DFT results

At the r2SCAN level, YPd2Ge2 in I4/mmm shows an average on-site force constant of Y of 67 N/m, an average on-site force constant of Pd of 105 N/m and an average on-site force constant of Ge of 149 N/m.
According to r2SCAN+U, phosphosiderite (FePO4·2H2O) has an average on-site force constant of Fe of 273 N/m, an average on-site force constant of H of 251 N/m, an average on-site force constant of P of 973 N/m and an average on-site force constant of O of 414 N/m.